CaFeSi₂O₆ (C2/c) by r²SCAN+U → total magnetic moment per atom 0.00 Bohr magnetons per atom
SrScP (P4/nmm) by r²SCAN+rVV10 → total magnetic moment per atom 0.00 Bohr magnetons per atom
MgCr₃(SO₄)₆ (R3) by DFT-r2SCAN → total magnetic moment per atom 0.24 Bohr magnetons per atom
TiCl₂F (Immm) by r²SCAN+U+rVV10 → total magnetic moment per atom 0.00 Bohr magnetons per atom